With RPBE//r2SCAN+rVV10, we obtain for the removal of one surface atom as PH3(g) on initially unpassivated InP(110) with hydrogen adsorbed to an areal density of 12.2 atoms/nm² (in-plane supercell area: 1.47 nm2) (remark: not checked against measurements; a rebuilt layer, which a real surface needn't reach; an upper bound) a removal energy (at the easiest site found, with any ligands taken from the surface) of -0.09 eV.
Calculations on the removal of one surface atom as AlCl3(g) on rearranged form of amorphous Al2O3 with OH, after adsorbing 7.2 HCl per nm² (1.11 nm² cell) with RPBE//r2SCAN+rVV10 (remark: not checked against measurements; a rebuilt layer, which a real surface needn't reach; an upper bound; one patch of a glass that a learned potential made) yield a removal energy (at the easiest site found, with any ligands taken from the surface) of 0.90 eV.
With r2SCAN+rVV10, we obtain for the removal of one surface atom as SiCl2(g) on H-terminated Si(100)-(2×1), one H per dimer atom, after substituting Cl for 6.8 H per nm² (in-plane supercell area: 1.18 nm2) (remark: not checked against measurements; an upper bound) a removal energy (at the easiest site found, with any ligands taken from the surface) of 5.60 eV.
With r2SCAN+rVV10, we obtain for the removal of one surface atom as MgCl2(g) on initially bare MgO(100), after adsorbing 11.4 HCl per nm² (1.41 nm² cell) (remark: not checked against measurements; a rebuilt layer, which a real surface needn't reach; an upper bound) a removal energy (at the easiest site found, with any ligands taken from the surface) of 2.95 eV.
With RPBE//r2SCAN+rVV10, we obtain for the removal of one surface atom as H2O(g) on fluorinated monoclinic ZrO2(001), with 7.5 bridging F per nm², after adsorbing 5.6 HF per nm² (1.07 nm² cell) (remark: not checked against measurements; a rebuilt layer, which a real surface needn't reach; an upper bound) a removal energy (at the easiest site found, with any ligands taken from the surface) of 0.17 eV.
With HSE06//r2SCAN+rVV10, we obtain for the removal of one surface atom as CF4(g) on 4H-SiC(0001), with one H on each top Si atom, after adsorbing 4.1 HF per nm² (in-plane supercell area: 0.98 nm2) (remark: not checked against measurements; a rebuilt layer, which a real surface needn't reach; an upper bound; on the hexagonally stacked one of this polytype's two terraces) a removal energy (at the easiest site found, with any ligands taken from the surface) of 10.30 eV.
With HSE06//r2SCAN+rVV10, we obtain for the removal of one surface atom as Ge(g) on O-covered Ge(100) at 0.8 O atoms/nm², starting from the clean p(2×2) buckled-dimer surface (in-plane supercell area: 1.28 nm2) (remark: not checked against measurements; a rebuilt layer, which a real surface needn't reach; an upper bound) a removal energy (at the easiest site found, with any ligands taken from the surface) of 4.01 eV.
Calculations on the removal of one surface atom as Cu(g) on initially bare Cu(111), after adsorbing 6.1 Br per nm² (0.66 nm² cell) with r2SCAN+rVV10 (remark: not checked against measurements; an upper bound) yield a removal energy (at the easiest site found, with any ligands taken from the surface) of 4.68 eV.
With HSE06//r2SCAN+rVV10, we obtain for the removal of one surface atom as GeF4(g) on initially bare Si0.5Ge0.5(100), with buckled dimers (p(2×2)), after adsorbing 8.2 F per nm² (in-plane supercell area: 1.23 nm2) (remark: not checked against measurements; a rebuilt layer, which a real surface needn't reach; an upper bound; one random arrangement of the alloy) a removal energy (at the easiest site found, with any ligands taken from the surface) of 5.80 eV.
Calculations on the removal of one surface atom as CF4(g) on clean C(100)-(2×1) surface of diamond, with symmetric dimers, after uptake of 7.9 F atoms/nm² (in-plane supercell area: 1.01 nm2) with HSE06//r2SCAN+rVV10 (remark: not checked against measurements; an upper bound; r2SCAN+rVV10's magnetism here may be an artefact) yield a removal energy (at the easiest site found, with any ligands taken from the surface) of 8.61 eV.
Calculations on the removal of one surface atom as PtCl4(g) on Cl-covered Pt(110) at a coverage of 4.6 Cl atoms/nm², starting from the clean surface (in-plane supercell area: 0.87 nm2) with r2SCAN+rVV10 (remark: not checked against measurements; an upper bound; its electronic state is in doubt; r2SCAN+rVV10's magnetism here may be an artefact) yield a removal energy (at the easiest site found, with any ligands taken from the surface) of 8.82 eV.
Calculations on the removal of one surface atom as NH3(g) on AlN(10-10), with one OH on each top Al and one H on each top N, after adsorbing 2.2 HF per nm² (in-plane supercell area: 0.93 nm2) with rev-vdW-DF2//r2SCAN+rVV10 (remark: not checked against measurements; a rebuilt layer, which a real surface needn't reach; an upper bound; the starting surface has a lower form) yield a removal energy (at the easiest site found, with any ligands taken from the surface) of 0.24 eV.
Calculations on the removal of one surface atom as SiF4(g) on HF/SiO2(0001) (α-quartz, 4.9 molecules nm⁻² adsorbed on the clean siloxane-bridged surface) (in-plane supercell area: 1.44 nm2) with rev-vdW-DF2//r2SCAN+rVV10 (remark: not checked against measurements; a rebuilt layer, which a real surface needn't reach; an upper bound) yield a removal energy (at the easiest site found, with any ligands taken from the surface) of 6.77 eV.
With RPBE//r2SCAN+rVV10, we obtain for the removal of one surface atom as Al(g) on S-covered Al(111) at a coverage of 4.8 S atoms/nm², starting from the clean surface (in-plane supercell area: 0.83 nm2) (remark: not checked against measurements; an upper bound) a removal energy (at the easiest site found, with any ligands taken from the surface) of 3.56 eV.
Calculations on the removal of one surface atom as Mo(g) on Br-covered Mo(110) at a coverage of 1.2 Br atoms/nm², starting from the clean surface (in-plane supercell area: 0.84 nm2) with rev-vdW-DF2//r2SCAN+rVV10 (remark: not checked against measurements; an upper bound) yield a removal energy (at the easiest site found, with any ligands taken from the surface) of 7.90 eV.
Calculations on the removal of one surface atom as H2O(g) on (010) surface of β-Ga2O3, hydroxylated with 5.8 terminal and 5.8 bridging OH groups per nm², following adsorption of 2.9 HCl per nm² (in-plane supercell area: 1.37 nm2) with r2SCAN+rVV10 (remark: not checked against measurements; an upper bound) yield a removal energy (at the easiest site found, with any ligands taken from the surface) of 0.68 eV.
With rev-vdW-DF2//r2SCAN+rVV10, we obtain for the removal of one surface atom as NO(g) on initially unpassivated TiN(100) with oxygen adsorbed to an areal density of 5.6 atoms/nm² (in-plane supercell area: 0.71 nm2) (remark: not checked against measurements; a rebuilt layer, which a real surface needn't reach; an upper bound) a removal energy (at the easiest site found, with any ligands taken from the surface) of 5.56 eV.
With rev-vdW-DF2//r2SCAN+rVV10, we obtain for the removal of one surface atom as RuO3(g) on O-covered Ru(10-10) at a coverage of 26.2 O atoms/nm², starting from the clean surface (in-plane supercell area: 0.92 nm2) (remark: not checked against measurements; a rebuilt layer, which a real surface needn't reach; an upper bound; its electronic state is in doubt; r2SCAN+rVV10's magnetism here may be an artefact) a removal energy (at the easiest site found, with any ligands taken from the surface) of 6.11 eV.
With rev-vdW-DF2//r2SCAN+rVV10, we obtain for the removal of one surface atom as H2O(g) on bare m-HfO2(001) + 2.8 HCl(ads)/nm² in a rearranged geometry (in-plane supercell area: 1.05 nm2) (remark: not checked against measurements; an upper bound) a removal energy (at the easiest site found, with any ligands taken from the surface) of 1.77 eV.
Calculations on the removal of one surface atom as H2O(g) on fluorinated bixbyite In2O3(111), with 3.4 bridging F per nm², after adsorbing 1.1 HF per nm² (1.78 nm² cell) with RPBE//r2SCAN+rVV10 (remark: not checked against measurements; a rebuilt layer, which a real surface needn't reach; an upper bound) yield a removal energy (at the easiest site found, with any ligands taken from the surface) of 0.82 eV.
With r2SCAN+rVV10, we obtain for the removal of one surface atom as AlBr3(g) on initially bare NiAl(110), after adsorbing 17.3 Br per nm² (0.92 nm² cell) (remark: not checked against measurements; a rebuilt layer, which a real surface needn't reach; an upper bound) a removal energy (at the easiest site found, with any ligands taken from the surface) of 0.40 eV.
Calculations on the removal of one surface atom as GaF3(g) on initially bare GaN(10-10), after adsorbing 18.3 F per nm² (0.99 nm² cell) with rev-vdW-DF2//r2SCAN+rVV10 (remark: not checked against measurements; a rebuilt layer, which a real surface needn't reach; an upper bound) yield a removal energy (at the easiest site found, with any ligands taken from the surface) of 2.45 eV.
With rev-vdW-DF2//r2SCAN+rVV10, we obtain for the removal of one surface atom as SiF4(g) on F-substituted β-Si3N4(0001) (6.0 F/nm² and 6.0 NH/nm² before substitution, 4.0 N/nm² removed, 3 F added per N removed) (in-plane supercell area: 1.50 nm2) (remark: not checked against measurements; a rebuilt layer, which a real surface needn't reach; an upper bound) a removal energy (at the easiest site found, with any ligands taken from the surface) of 0.71 eV.
With HSE06//r2SCAN+rVV10, we obtain for the removal of one surface atom as TiF4(g) on clean (101) surface of anatase TiO2 with 7.8 O nm⁻² exchanged for F at a ratio of 2 F per O (in-plane supercell area: 1.16 nm2) (remark: not checked against measurements; a rebuilt layer, which a real surface needn't reach; an upper bound) a removal energy (at the easiest site found, with any ligands taken from the surface) of 0.78 eV.